DFT results

TiTaAl4 (space group Amm2); LDA; volume: 15 Å³ per atom
Mo2BaK2O8 (space group R-3m); CHGNet 0.3.0 (machine-learned potential); volume: 18 Å³ per atom
AlZr4C2Sb (space group P-6m2); MACE-MPA-0 (machine-learned potential); volume: 18 Å³ per atom
KRb3Sr4Bi4 (space group I4mm), +1.2% biaxial strain in the (001) plane; PBEsol; volume: 47 Å³ per atom